First-principles data

formula; space group; theory; magnetic moment [Bohr magnetons per atom]
WReC2; P63/mmc; DFT-r2SCAN; 0.00
TiCr2Ir3; P63/mmc; DFT-r2SCAN; 0.00